HSE06 hybrid DFT predicts that rhombohedral FeSc15O24 (space group R-3, rhombohedral) has a calculated least direct gap of 4.32 eV.